InAsF₆ [R3̄] / r²SCAN+rVV10 / theoretical density 4.37 g/cc / decomposition energy (negative if stable) 284 meV per atom / cohesive energy 3.63 eV per atom
CdClF [P4/nmm] / r²SCAN+D4 / theoretical density 5.53 g/cc / decomposition energy (negative if stable) 66 meV per atom
Y4PtAg3 [Im-3m] / DFT (r2SCAN) / theoretical density 7.91 g/cc / decomposition energy (negative if stable) 27 meV per atom / cohesive energy 4.41 eV per atom / electronic density of states at the Fermi level N(E_F) 0.58 per eV per atom
AgZnInTe₃ [Cm] / DFT (r2SCAN) / theoretical density 5.77 g/cc / decomposition energy (negative if stable) 15 meV per atom / cohesive energy 2.68 eV per atom
NaBa3O2 [P21/m] / DFT (r2SCAN) / theoretical density 2.98 g/cc / decomposition energy (negative if stable) 42 meV per atom / cohesive energy 3.97 eV per atom / electronic density of states at the Fermi level N(E_F) 0.59 per eV per atom
V₂Mn₃Al [P3̄m1] / DFT (r2SCAN) / theoretical density 6.00 g/cc / decomposition energy (negative if stable) -20 meV per atom / cohesive energy 4.10 eV per atom / electronic density of states at the Fermi level N(E_F) 0.34 per eV per atom
Tl₂S [P31m] / vdW-DF-cx / theoretical density 8.53 g/cc [expt.: Tl2S (R-3): density 8.39 g/cm³ (298 K)]
Ga4Te3 [Pnnm] / r²SCAN+rVV10 / theoretical density 5.95 g/cc / decomposition energy (negative if stable) 85 meV per atom / cohesive energy 3.08 eV per atom
Na₂Pd₃Sn₅ [Pnma] / DFT (r2SCAN) / theoretical density 7.32 g/cc / decomposition energy (negative if stable) 37 meV per atom / cohesive energy 3.47 eV per atom / electronic density of states at the Fermi level N(E_F) 0.35 per eV per atom
Ti₄ZnBi₂ [I4/mcm] / DFT (r2SCAN) / theoretical density 7.91 g/cc / decomposition energy (negative if stable) -11 meV per atom / cohesive energy 3.80 eV per atom / electronic density of states at the Fermi level N(E_F) 0.61 per eV per atom
Mg₂MnAsO₆ [P1] / r²SCAN+U / theoretical density 4.65 g/cc / decomposition energy (negative if stable) 92 meV per atom
α-V₃S / DFT (r2SCAN) / theoretical density 6.15 g/cc / decomposition energy (negative if stable) 43 meV per atom / cohesive energy 4.86 eV per atom / electronic density of states at the Fermi level N(E_F) 0.76 per eV per atom
Ga4P3N [Amm2] / r²SCAN+rVV10 / theoretical density 4.52 g/cc / decomposition energy (negative if stable) 192 meV per atom / cohesive energy 3.82 eV per atom / electronic density of states at the Fermi level N(E_F) 0.03 per eV per atom
Ga₂Te₃ [Imm2] / DFT (r2SCAN) / theoretical density 5.37 g/cc / decomposition energy (negative if stable) 10 meV per atom / cohesive energy 2.89 eV per atom [expt.: Ga2Te3 (F-43m): cohesive energy 3.04 eV per atom (heats of formation); Ga2Te3 (sphalerite, F-43m): density 5.75 g/cm³]
BaCaO2 [Pnma] / DFT (r2SCAN) / theoretical density 4.94 g/cc / decomposition energy (negative if stable) 59 meV per atom / cohesive energy 5.38 eV per atom
Mg₃Ga₂S₆ [R3] / DFT (r2SCAN) / theoretical density 2.64 g/cc / decomposition energy (negative if stable) 54 meV per atom / cohesive energy 3.84 eV per atom
Y₂NiAlGe₅ [Amm2] / DFT (r2SCAN) / theoretical density 6.02 g/cc / decomposition energy (negative if stable) 53 meV per atom / cohesive energy 4.55 eV per atom / electronic density of states at the Fermi level N(E_F) 0.37 per eV per atom
Cu₃HfTe₄ [P4̄3m] / r²SCAN+rVV10 / theoretical density 7.06 g/cc / decomposition energy (negative if stable) 50 meV per atom / cohesive energy 4.01 eV per atom / electronic density of states at the Fermi level N(E_F) 0.68 per eV per atom
Y2Mn2Ni15 [R-3m] / DFT (r2SCAN) / theoretical density 8.12 g/cc / decomposition energy (negative if stable) 40 meV per atom / cohesive energy 4.67 eV per atom / electronic density of states at the Fermi level N(E_F) 0.83 per eV per atom
Bi₂₄V₂O₄₁ [P222] / DFT (PBEsol) / theoretical density 9.01 g/cc / decomposition energy (negative if stable) 2 meV per atom
Sc3IrAl3Si2 [P-62m] / DFT (PBEsol) / theoretical density 5.11 g/cc / decomposition energy (negative if stable) -42 meV per atom / electronic density of states at the Fermi level N(E_F) 0.30 per eV per atom
CeS₂Br₂ [C2/m] / r²SCAN+rVV10 / theoretical density 4.04 g/cc / decomposition energy (negative if stable) 51 meV per atom / cohesive energy 4.22 eV per atom
Ba₂CaGe₂N₂ [P2₁/m] / DFT (r2SCAN) / theoretical density 4.82 g/cc / decomposition energy (negative if stable) 38 meV per atom / cohesive energy 4.14 eV per atom / electronic density of states at the Fermi level N(E_F) 0.17 per eV per atom
Ca₃Ga₂P₄ [C2/c] / DFT (r2SCAN) / theoretical density 3.18 g/cc / decomposition energy (negative if stable) -2 meV per atom / cohesive energy 3.89 eV per atom [expt.: density 3.174 g/cm³ (monoclinic, single crystal, 200 K, X-ray density)]
double perovskite Sr₂InNbO₆ [P2₁/c] / DFT (r2SCAN) / theoretical density 5.92 g/cc / decomposition energy (negative if stable) -33 meV per atom / cohesive energy 5.85 eV per atom
KHfTe2 [P-3m1], no spin / r²SCAN+rVV10 / theoretical density 6.42 g/cc / cohesive energy 4.20 eV per atom / electronic density of states at the Fermi level N(E_F) 0.512 per eV per atom
Rb₂CuTaTe₄ [Fddd] / r²SCAN+rVV10 / theoretical density 5.31 g/cc / decomposition energy (negative if stable) 2 meV per atom / cohesive energy 3.77 eV per atom
ZnZrNb2O8 [C2/c] / DFT (r2SCAN) / theoretical density 5.80 g/cc / decomposition energy (negative if stable) 5 meV per atom / cohesive energy 6.48 eV per atom
Mg₇SiN₆ [Ibam] / DFT (r2SCAN) / theoretical density 2.96 g/cc / decomposition energy (negative if stable) 83 meV per atom / cohesive energy 4.21 eV per atom
ScTcGe [P6̄2m] / DFT (r2SCAN) / theoretical density 7.24 g/cc / decomposition energy (negative if stable) -16 meV per atom / cohesive energy 5.38 eV per atom / electronic density of states at the Fermi level N(E_F) 0.65 per eV per atom
half-Heusler YPdSb [F-43m] / DFT (r2SCAN) / theoretical density 7.41 g/cc / decomposition energy (negative if stable) -141 meV per atom / cohesive energy 4.83 eV per atom
V8Sn [I4/mmm] / r²SCAN+rVV10 / theoretical density 6.88 g/cc / decomposition energy (negative if stable) 29 meV per atom / cohesive energy 4.78 eV per atom / electronic density of states at the Fermi level N(E_F) 1.10 per eV per atom